(100) Cu<sub>2</sub>TlSe<sub>2</sub> surface in I4/mmm, No. 139, 7.6 Å slab | r²SCAN+SOC | density of states within about 0.2 eV of the Fermi energy: 0.495 states/eV per atom
face-centered cubic titanium | SCAN | density of states within about 0.2 eV of the Fermi energy: 1.534 states/eV per atom | mean Fermi speed: 3.623 10⁵ m/s
(010) ZrSn<sub>2</sub> surface in Fddd, No. 70, 4.8 Å slab | GGA-PBE | density of states within about 0.2 eV of the Fermi energy: 0.759 states/eV per atom
(11-20) LaCo<sub>2</sub>Ge surface in R-3m, No. 166, 4.0 Å slab | vdW-DF | density of states within about 0.2 eV of the Fermi energy: 0.936 states/eV per atom
(100) AgAl<sub>5</sub> surface in C2/m, No. 12, 14.0 Å slab | GGA-PBEsol | density of states within about 0.2 eV of the Fermi energy: 0.393 states/eV per atom
ReSSe in P-3m1, No. 164, atomically thin sheet, 1L | optB88-vdW | density of states within about 0.2 eV of the Fermi energy: 0.607 states/eV per atom
PtNiAl3 in P3m1, (11-20) surface, 8.3 Å film | GGA-PBE | density of states within about 0.2 eV of the Fermi energy: 0.349 states/eV per atom
RuIr in P4/mmm, No. 123 | GGA-PBEsol | density of states within about 0.2 eV of the Fermi energy: 0.928 states/eV per atom | mean Fermi speed: 6.692 10⁵ m/s
(110) Pt<sub>2</sub>CdZn surface in P4/mmm, No. 123, 8.2 Å slab | r²SCAN | density of states within about 0.2 eV of the Fermi energy: 0.323 states/eV per atom
(11-20) HfZrSe<sub>4</sub> surface in R-3m, No. 166, 7.4 Å slab | GGA-PBEsol | density of states within about 0.2 eV of the Fermi energy: 0.286 states/eV per atom
WMoGeSi<sub>3</sub> in Amm2, No. 38 | LDA | density of states within about 0.2 eV of the Fermi energy: 0.105 states/eV per atom
FeB<sub>4</sub> (iron tetraboride), (010)-oriented slab, ≈8 Å thick, B → C substitution at the outermost B sites | GGA-PBEsol (remark: doubtful) | density of states within about 0.2 eV of the Fermi energy: 0.358 states/eV per atom